Computed values

1. clean Ge(001)-2×1, reaction H2S(g) → SH* + H* (dissociative adsorption) at neighbouring atoms of two dimers in one row (bare Ge and bare Ge), 2.56 nm² cell: r2SCAN+rVV10 interatomic distance of the newly created S-Ge bond in the reaction product 2.26 angstrom, interatomic distance of the newly created H-Ge bond in the reaction product 1.53 angstrom